Simulation summary

Mg2CdZnO4 in I-42m, temperature: 300 by HSE06 -> lattice thermal conductivity along c at 300 K by the Boltzmann equation in HSE06 16.68 W/(m K)